Crystal  Case  Theory  Bader charge of Pb [e]  Hirshfeld moment of Pb [μB]  Net spin moment [μB]  Shortest Pb-Se distance [Å]
one lead atom on free-standing monolayer 1H-WSe₂ with oxygen in place of one selenium of the upper face  where it lands from below  r2SCAN+rVV10  0.18  1.51  2  2.78